| compound | system | theory | remark | result |
|---|---|---|---|---|
| amorphous InGaZnO4 surface bearing 6.9 OH groups per nm² | MoO2Cl2 adsorbed, 1.16 nm² periodic slab, gas held at 10 Pa | transition-state theory on ωB97M-V//r2SCAN+rVV10 | not checked against measurements; one patch of a glass that a learned potential made; the adsorbed molecule has a nearly broken bond; the slab has a lower form | log10 of the equilibrium fractional coverage by the intact molecule, ignoring reactions (250 °C) 0.0 |
| W(110) (clean surface) | bis(dimethylamino)dimethylsilane adsorbed, 1.13 nm² periodic slab, gas held at 10 Pa | transition-state theory on optB88-vdW//r2SCAN+rVV10 | not checked against measurements | log10 of the equilibrium fractional coverage by the intact molecule, ignoring reactions (250 °C) -1.8 |
| a-Al2O3 surface (7.2 OH·nm⁻²) after conversion of Mo(C6H6)2 to Mo(C6H6)* with C6H6 evolution | H2 adsorbed, 1.11 nm² periodic slab, gas held at 10 Pa | transition-state theory on rev-vdW-DF2//r2SCAN+rVV10 | not checked against measurements; one patch of a glass that a learned potential made; the precursor's own reaction is doubtful; the slab has a lower form | log10 of the equilibrium fractional coverage by the intact molecule, ignoring reactions (250 °C) -8.3 |
| amorphous WO3 with 4.1 OH per nm² (a model of tungsten's native oxide) | ethanol adsorbed, 1.46 nm² cell, gas at 10 Pa | transition-state theory on HSE06-D3(BJ)//r2SCAN+rVV10 | not checked against measurements; one patch of a glass that a learned potential made | log10 of the equilibrium fractional coverage by the intact molecule, ignoring reactions (250 °C) -6.1 |
| amorphous Ta2O5 surface bearing 4.7 OH groups per nm² | (1-ethyl-1,4-cyclohexadiene)(ethylbenzene)ruthenium adsorbed, 1.27 nm² periodic slab, gas held at 10 Pa | transition-state theory on HSE06-D3(BJ)//r2SCAN+rVV10 | not checked against measurements; one patch of a glass that a learned potential made; the slab has a lower form | log10 of the equilibrium fractional coverage by the intact molecule, ignoring reactions (250 °C) -0.1 |
| amorphous Si3N4 surface with 4.3 NH2 nm⁻² and 4.3 NH nm⁻² | (tert-butyl)phosphine adsorbed, 1.16 nm² periodic slab, gas held at 10 Pa | transition-state theory on ωB97M-V//r2SCAN+rVV10 | not checked against measurements; one patch of a glass that a learned potential made; the slab has a lower form | log10 of the equilibrium fractional coverage by the intact molecule, ignoring reactions (250 °C) -7.3 |
| amorphous HfO2 with 6.7 OH per nm² | (cyclopentadienyl)tris(dimethylamido)hafnium adsorbed on a full inhibitor layer of 1,3-dimethylimidazol-2-ylidene (bound by IMe + H* → C5H9N2*; 0.8 per nm²), 1.19 nm² cell, gas at 10 Pa | transition-state theory on r2SCAN+rVV10 | not checked against measurements; it binds more strongly between the inhibitors; one patch of a glass that a learned potential made; with estimated vibrations | log10 of the equilibrium fractional coverage by the intact molecule, ignoring reactions (250 °C) -7.3 |
| bare Co(0001) | butanal adsorbed, 0.84 nm² cell, gas at 10 Pa | transition-state theory on optB88-vdW//r2SCAN+rVV10 | not checked against measurements | log10 of the equilibrium fractional coverage by the intact molecule, ignoring reactions (250 °C) -4.2 |
| Ru(0001) (clean surface) | bis(ethylcyclopentadienyl)ruthenium adsorbed on a full inhibitor layer of aniline (bound by aniline → C6H6N* + ½ H2; 1.9 per nm²), less one molecule per cell,, 1.57 nm² periodic slab, gas held at 10 Pa | transition-state theory on r2SCAN+rVV10 | not checked against measurements; with estimated vibrations | log10 of the equilibrium fractional coverage by the intact molecule, ignoring reactions (250 °C) 0.0 |
| Mo(110) (clean surface) | H2 adsorbed on a full inhibitor layer of hexanethiol (bound by HexSH → C6H13* + S* + ½ H2; 2.6 per nm²), 1.54 nm² periodic slab, gas held at 10 Pa | transition-state theory on r2SCAN+rVV10 | this method missed its lab check on layers' densities and losses | log10 of the equilibrium fractional coverage by the intact molecule, ignoring reactions (250 °C) -7.4 |
| bare Cu(111) | tris(dimethylamino)(methyl)silane adsorbed, 0.88 nm² cell, gas at 10 Pa | transition-state theory on optB88-vdW//r2SCAN+rVV10 | not checked against measurements | log10 of the equilibrium fractional coverage by the intact molecule, ignoring reactions (250 °C) -9.4 |
| amorphous SiO2 surface bearing 4.1 OH groups per nm² | MoCl5 adsorbed on a full inhibitor layer of butylphosphonic acid (bound by BuPO3H2 + OH* → PC4H10O3* + H2O; 3.4 per nm²), 1.45 nm² periodic slab, gas held at 10 Pa | transition-state theory on rev-vdW-DF2//r2SCAN+rVV10 | not checked against measurements; one patch of a glass that a learned potential made; the slab has a lower form; with estimated vibrations | log10 of the equilibrium fractional coverage by the intact molecule, ignoring reactions (400 °C) -9.6 |
| TiN(111) capped by 1 ML O in the next-layer N positions, with one in three O bearing H | tricarbonyl(1,3-cyclohexadiene)ruthenium adsorbed, 0.93 nm² periodic slab, gas held at 10 Pa | transition-state theory on optB88-vdW//r2SCAN+rVV10 | not checked against measurements | log10 of the equilibrium fractional coverage by the intact molecule, ignoring reactions (250 °C) -5.8 |
| native copper oxide modeled as Cu2O(100) with 5.6 bridging OH nm⁻² | (ethylcyclopentadienyl)(pyrrolyl)ruthenium adsorbed, 1.43 nm² periodic slab, gas held at 10 Pa | transition-state theory on optB88-vdW//r2SCAN+rVV10 | not checked against measurements | log10 of the equilibrium fractional coverage by the intact molecule, ignoring reactions (250 °C) -3.1 |
| bare C54-TiSi2(001) | HfCl4 adsorbed on a full inhibitor layer of butanethiol (bound by BuSH → C4H9S* + H*; 5.1 per nm²), 1.57 nm² cell, gas at 10 Pa | transition-state theory on r2SCAN+rVV10 | not checked against measurements; the slab has a lower form; with estimated vibrations | log10 of the equilibrium fractional coverage by the intact molecule, ignoring reactions (250 °C) -9.6 |
| (0001) surface of wurtzite CoO bearing 5.7 bridging OH groups per square nanometre, representing cobalt native oxide | acetylacetone (enol) adsorbed, 1.40 nm² periodic slab, gas held at 10 Pa | transition-state theory on optB88-vdW//r2SCAN+rVV10 | not checked against measurements; this method nearly closes the oxide's gap | log10 of the equilibrium fractional coverage by the intact molecule, ignoring reactions (250 °C) -6.7 |
| amorphous TiO2 surface bearing 4.1 OH groups per nm² | Hf(NO3)4 adsorbed, 1.46 nm² periodic slab, gas held at 10 Pa | transition-state theory on ωB97M-V//r2SCAN+rVV10 | not checked against measurements; one patch of a glass that a learned potential made | log10 of the equilibrium fractional coverage by the intact molecule, ignoring reactions (250 °C) -0.1 |
| amorphous MoO3 slab with a surface OH density of 4.1 per nm², modeling the native oxide on molybdenum | MoO2Cl2 adsorbed on a full inhibitor layer of 3-hexyne (bound by hexyne + H* → C6H11*; 2.7 per nm²), less one molecule per cell,, 1.46 nm² periodic slab, gas held at 10 Pa | transition-state theory on HSE06-D3(BJ)//r2SCAN+rVV10 | not checked against measurements; one patch of a glass that a learned potential made; with estimated vibrations | log10 of the equilibrium fractional coverage by the intact molecule, ignoring reactions (400 °C) -8.3 |
| bare NiSi(010) surface, indexed in Pnma with b as the shortest axis | MoCl5 adsorbed, 1.13 nm² periodic slab, gas held at 10 Pa | transition-state theory on optB88-vdW//r2SCAN+rVV10 | not checked against measurements; the slab has a lower form | log10 of the equilibrium fractional coverage by the intact molecule, ignoring reactions (250 °C) 0.0 |
| Si(100)-(2×1) with two H per dimer, one on each dimer atom | Ge2H6 adsorbed, 1.18 nm² periodic slab, gas held at 10 Pa | transition-state theory on optB88-vdW//r2SCAN+rVV10 | not checked against measurements | log10 of the equilibrium fractional coverage by the intact molecule, ignoring reactions (250 °C) -8.2 |